Sc2LiCF2 [P-3m1] was studied in the learned potential PET-MAD, at its own relaxed structure and not DFT's, where its equilibrium volume predicted by a machine-learned interatomic potential equals 11.71 A^3/atom, its formation energy ΔEf with structures relaxed and evaluated by a machine-learned interatomic potential equals -2.251 eV/atom and its energy relative to competing phases from a machine-learning potential at its own optimized geometries equals 81 meV atom⁻¹.
lanthanum copper arsenide (La2Cu5As5) [I4/mmm] was studied in the learned potential PET-MAD, at its own relaxed structure and not DFT's, where its equilibrium volume predicted by a machine-learned interatomic potential equals 18.20 A^3/atom, its formation energy ΔEf with structures relaxed and evaluated by a machine-learned interatomic potential equals -0.612 eV/atom and its energy relative to competing phases from a machine-learning potential at its own optimized geometries equals 47 meV atom⁻¹.